Calculated properties

PET-OMat-S (machine-learned potential) predicts that a neutral missing Ti atom in titanium manganese iridium germanide (TiMnIrGe) (No. 216) (relative to the pure elements, supercell of 32 atoms) has a formation energy of 3.2 eV.
PBEsol gives the (100) facet of PtZn3 intermetallic (No. 139) (film 5.7 angstroms in thickness) a vacuum work function of 4.5 eV.
HSE06 predicts that the (001) facet of scandium selenide (ScSe2) (No. 12) (film 20.9 angstroms in thickness) has an ionization energy of 5.5 eV.
HSE06 gives the (110) facet of TiV2 intermetallic (No. 139) (film 6.4 angstroms in thickness) (remark: doubtful: it includes the strain energy of another functional's geometry) an E_surf of 2.5 J/m2.
LDA gives a Hg-on-Sb substitution in SnSb2Te4 (No. 166) (site fraction 1/8) a computed largest E_g near the Fermi energy of 0.274 eV and a computed E_LUMO − E_HOMO of 0.000 eV.
DSH predicts that AgBO2 (I-42d) has a computed largest E_g near the Fermi energy of 4.099 eV and a computed E_LUMO − E_HOMO of 4.099 eV.
r²SCAN predicts that the (10-10) facet of titanium cobalt selenide (Ti6CoSe2) (No. 189) (film 17.8 angstroms in thickness) has a mean nearest-neighbour distance of 2.523 Å, a film thickness measured between the outermost atomic centers of 16.35 Å and a minimum nearest-neighbour distance of 2.305 Å.
r²SCAN predicts that a neutral C interstitial in La2MnRh4Ge3 (P-4m2) (30-atom cell, from the pure elements) (remark: not the ground state) has a formation energy of 1.8 eV.
PBEsol gives a Se-on-P substitution (site 3 of 4) in hafnium nickel phosphide (Hf4Ni3P8) (No. 115) (x_Se = 12.5%) a density of electronic states g(E) within roughly 0.4 eV on either side of the Fermi level of 0.385 states/eV per atom.
PET-MAD-S 1.6 (machine-learned potential) predicts that barium strontium calcium telluride (Ba4Sr3CaTe8) (No. 166) has a formation energy from the elements of -2.1 eV/atom.
r²SCAN gives the (010) facet of manganese titanium vanadium sulfide (MnTiVS4) (No. 8) (film 8.1 angstroms in thickness) (remark: doubtful) an electron affinity (EA) of 5.1 eV.
r²SCAN predicts that O substituting for C (site 2 of 8) in Hf3Ta4NbC8 (Cm) (1 in 24) has a density of electronic states g(E) within roughly 0.4 eV on either side of the Fermi level of 0.259 states/eV per atom.
r2SCAN+D4 gives the (0001) surface of Mg3BN3 (P63/m) (4.5 Å film) an electron affinity (EA) of 2.6 eV.
HSE06 gives the (110) facet of HfZr2Cu intermetallic (No. 123) (film 11.1 angstroms in thickness) a vacuum work function of 3.8 eV.
HSE06 gives the (110) facet of barium niobium oxide (Ba2Nb2O7) (No. 12) (film 18.6 angstroms in thickness) an E_surf of 0.4 J/m2.
HISS predicts that the (001) facet of CrAl2 intermetallic (No. 141) (film 5.8 angstroms in thickness) (remark: doubtful: it includes the strain energy of another functional's geometry) has an E_surf of 1.2 J/m2.
PBEsol gives a neutral missing Y atom in lanthanum yttrium tin oxide (La2Y2Sn2O) (No. 139) (simulation box of 35 atoms) a density of electronic states g(E) within roughly 0.4 eV on either side of the Fermi level of 0.713 states/eV per atom.
r²SCAN predicts that a neutral missing La atom (site 1 of 2) in bixbyite La2O3 (simulation box of 40 atoms) has a net spin magnetisation per cell of 3 Bohr magnetons and a max. atomic spin moment m_s of 0.496 Bohr magnetons.
optB86b-vdW gives Mg4Rh2AuCu (R-3m) a density of electronic states g(E) within roughly 0.4 eV on either side of the Fermi level of 0.379 states/eV per atom.
B1WC gives a K-on-Sr substitution in brownmillerite In2Sr2O5 (x_K = 25%) a computed E_LUMO − E_HOMO of 0.000 eV.
HSE06 gives a Zn-on-Pt substitution in WRhPtNi intermetallic (No. 119) (site fraction 1/8) a density of electronic states g(E) within roughly 0.4 eV on either side of the Fermi level of 0.409 states/eV per atom.
LDA predicts that a Si-on-Ga substitution in MAX-phase GaNb2C (site fraction 1/8) has a density of electronic states g(E) within roughly 0.4 eV on either side of the Fermi level of 0.417 states/eV per atom.
PBEsol predicts that a Li-on-Zn substitution (6-fold site) in YNiZn4 intermetallic (No. 187) (site fraction 1/24) has a density of electronic states g(E) within roughly 0.4 eV on either side of the Fermi level of 0.543 states/eV per atom.
PET-OMAD-S (machine-learned potential) gives AlGaBAs3 (No. 8) a θ_D from elastic constants of 394.6 K.
rVV10 gives Bi substituting for V (next to 6 S) in MoVS3Se (P3m1) (1 in 6) a unit-cell parameter a of 3.313 Å, a lattice constant c of 24.81 Å, a mean distance between the dopant and its 6 nearest neighbours of 2.758 Å and a relative variation of the volume per atom of 3.782 %.
PBEsol predicts that Fe3Pt2Ni3 (Pmmm) has a density of electronic states g(E) within roughly 0.4 eV on either side of the Fermi level of 0.862 states/eV per atom, a spin polarization near E_F of -37.28 % and a max. atomic spin moment m_s of 2.989 Bohr magnetons.
LDA predicts that a neutral native P interstitial in NaK3P2O6F2 (No. 164) (simulation box of 42 atoms) has a net spin magnetisation per cell of 1 Bohr magnetons and a max. atomic spin moment m_s of 0.379 Bohr magnetons.
PBEsol predicts that an O-on-N substitution (next to 3 Mg and 3 Mo) in magnesium zinc molybdenum nitride (MgZnMo2N4) (No. 164) (site fraction 1/16) has a computed largest E_g near the Fermi energy of 0.495 eV and a computed E_LUMO − E_HOMO of 0.000 eV.
r²SCAN gives a neutral missing Y atom (next to 3 Ga and 5 Zn) in Y4Zn3Ga intermetallic (No. 166) (relative to the pure elements, supercell of 32 atoms) a formation energy of 2.3 eV.
HSE06 predicts that a Ta-on-Sn substitution in SnCd2SiAs4 (No. 82) (site fraction 1/4) has a computed E_LUMO − E_HOMO of 0.606 eV, a net spin magnetisation per cell of 1 Bohr magnetons and a max. atomic spin moment m_s of 0.649 Bohr magnetons.
r²SCAN gives the (100) surface of NiNbGe2 (P4/nmm) (11.0 Å film) a density of electronic states g(E) within roughly 0.2 eV on either side of the Fermi level of 0.569 states/eV per atom, a spin polarization near E_F of -18.50 % and a max. atomic spin moment m_s of 0.468 Bohr magnetons.
PBEsol predicts that the (0001) surface of Sc4Pd2Ag (R-3m) (14.8 Å film) has a density of electronic states g(E) within roughly 0.2 eV on either side of the Fermi level of 0.995 states/eV per atom.